crystal & symmetry & functional & remark & alloy formation enthalpy from the Cm parent compounds MgHg$_{2}$Zn$_{3}$S$_{6}$ and MgHg$_{2}$Be$_{3}$S$_{6}$ [meV/atom] \\
\hline
monoclinic ordered Mg$_{0.5}$HgZn$_{0.5}$BeS$_{3}$ & Cm & r2SCAN50 & doubtful: it includes the strain energy of another functional's geometry & 4.045 \\